According to PBEsol on rescaled r2SCAN geometries, F hopping between interstitial positions in tantalum nitride (Ta5N6) in No. 193 (remark: not checked against measurements; the real crystal is probably full of vacancies, unlike this ideal one) has an activation energy for migration along [001] neglecting zero-point energy of 2.39 eV and a diffusion barrier along [001] with r2SCAN zero-point correction of 2.42 eV.